DFT results

crystal; symmetry; case; functional; remark; result
CoGaGe(100) surface; P4/nmm, tetragonal; t_film = 5.9 Å; PBEsol; -; calculated band gap 0.00 eV
ordered Mg0.5Zn0.5WO4; P2, monoclinic; -; GAM; doubtful: it includes the strain energy of another functional's geometry; energy of mixing from ZnWO4 and MgWO4 in the P2/c structure -0.066 meV/atom
YScInN3(010) surface; Pmmn, orthorhombic; t_film = 4.7 Å; r2SCAN; -; ionization energy 3.90 eV
Ta3Nb4Co6; R-3m, rhombohedral; -; PET-OMat-S (machine-learned potential); -; lowest optical phonon at the zone centre (negative if imaginary) 73.28 cm⁻¹
chalcopyrite silver aluminum sulfide; I-42d, tetragonal; -; PBEsol; -; "shear modulus (Hill average) 20.91 GPa; Young's modulus (Hill average) 57.39 GPa; elastic constant C11 95.52 GPa; elastic constant C12 66.52 GPa; elastic constant C13 65.29 GPa; elastic constant C33 88.72 GPa"
indium antimonide (InSb); P3m1, trigonal; Mo at the In position, 1 of 18 replaced; CAM-B3LYP; -; "net spin moment of the cell 3 μB; largest spin moment on one atom 2.084 μB"
Pt5Pd2Zn; Pbam, orthorhombic; Mn at the Pt position (site 3 of 3), with 10% manganese; PBEsol+DMFT; -; "largest lasting moment of a d shell in the paramagnet 3.885 μB; largest instantaneous moment of a d shell 3.984 μB"
Al2BPAs2; P3m1; (11-20) surface, 9.4 Å film; PBEsol; -; surface energy 0.42 J/m2
CaLa3Pt2; Pmc2_1, orthorhombic; -; SG4; -; density of states within about 0.4 eV of the Fermi level 0.959 states/eV per atom
Mg6In2N; Fm-3m; (111) surface, 5.1 Å film; r2SCAN+D3(BJ)-ATM+SOC; -; surface energy 0.74 J/m2
YScCu2(110) surface; P4/mmm, tetragonal; t_film = 9.4 Å; HISS; doubtful; density of states within about 0.2 eV of the Fermi level 0.713 states/eV per atom
LaFeCoB2(100) surface; I-4m2, tetragonal; t_film = 5.4 Å; PBEsol; doubtful: this method may have relaxed the cell to another structure than the given one; surface energy 2.59 J/m2
Ti2AgAl3; Amm2; neutral Al vacancy (site 3 of 3), 36-atom cell; PBEsol; -; "density of states within about 0.4 eV of the Fermi level 0.693 states/eV per atom; spin polarisation near the Fermi level -0.95 %; net spin moment of the cell 1.911 μB; largest spin moment on one atom 0.314 μB"
Mg4RhAu2Ag(11-20) surface; R-3m, rhombohedral; t_film = 4.5 Å; r2SCAN; doubtful; density of states within about 0.2 eV of the Fermi level 0.466 states/eV per atom
Zr4NiPd3Bi4; Fmm2, orthorhombic; -; vdW-DF2; -; density of states within about 0.4 eV of the Fermi level 0.779 states/eV per atom
magnesium oxide (MgO); P6_3mc, hexagonal; (11-20) slab, t_film = 4.9 Å; HSE06; -; "mean distance to the nearest neighbour 1.909 Å; distance between the film's outermost nuclei 3.177 Å; shortest distance between two atoms 1.882 Å"